Calculated properties

[HSE06] C (Fd-3m), S on C's site next to interstitial C, charge +1, spin 1/2, about C1 symmetry: net unpaired spin on all carbon atoms combined = 0.99 electrons, net unpaired spin on all sulfur atoms combined = 0.01 electrons
[HSE06] α-quartz SiO2 (P3221), C on O's site next to interstitial K, charge +1, spin 1, about C1 symmetry: net unpaired spin on all carbon atoms combined = 1.68 electrons, net unpaired spin on all potassium atoms combined = 0.04 electrons, net unpaired spin on all oxygen atoms combined = 0.20 electrons, net unpaired spin on all silicon atoms combined = 0.08 electrons
[HSE06] 4H-SiC (P63mc), S on C's site next to a vacancy of Si, 4H polytype, charge +1, spin 3/2, on the hexagonal site of Si and the quasi-cubic site of C, about Cs symmetry (remark: a state with opposed spins is lower; the ground state is unsure): net unpaired spin on all carbon atoms combined = 2.73 electrons, net unpaired spin on all sulfur atoms combined = 0.10 electrons, net unpaired spin on all silicon atoms combined = 0.18 electrons